DFT results

RPBE gives Cl at the Σ17 (410)[001] symmetric tilt grain boundary in fcc Cu (1.26 solute atoms per nm²) (remark: the same calculation in r2SCAN missed its lab check) a minimum segregation energy over all sites, relative to the most stable bulk Cu site (negative if bound) of -1.10 eV.